Computed values

We ran GAM on the (11-20) surface of Pd3Au2In2Sn (R3m) (11.1 Å film) and found that its work function is 4.29 eV.
We ran DFT-r2SCAN on a germanium-for-vanadium substitution (Ge_V) in A15 V3Au (1 in 24) and found that its density of states within about 0.4 eV of the Fermi level is 1.219 states/eV per atom.
When a neutral indium-site vacancy (VIn) in In1 Ni5 Te1 (P4/mmm) (28-atom cell, from the pure elements) is calculated with PET-OMAD-S (machine-learned potential), the formation energy is 2.77 eV.
When Ag2 S6 Te1 V3 (P-62m) is calculated with DFT-HSE06, the density of states within about 0.4 eV of the Fermi level is 0.312 states/eV per atom.
When an antimony-for-silicon substitution (SbSi) in tribarium silicate (P-43m) (1 in 4) is calculated with r²SCAN+D4, the net spin moment of the cell is 1 μB and the largest spin moment on one atom is 0.143 μB.
When Nb4 Ru5 Zn1(110) surface (P4/mmm) (6.7 Å film) is calculated with DFT-HSE06, the work function is 4.64 eV.
When a neutral carbon-site vacancy (v_C) in C2 Nb1 V2 (R-3m) (35-atom cell, from the pure elements) is calculated with WC (remark: doubtful: it includes the strain energy of another functional's geometry), the formation energy is 1.74 eV.
When Ag6 Ca1 Y2(10-10) surface (P6/mmm) (21.0 Å film) is calculated with r²SCAN+SOC (remark: doubtful: it includes the strain energy of another functional's geometry), the surface energy is 1.09 J/m².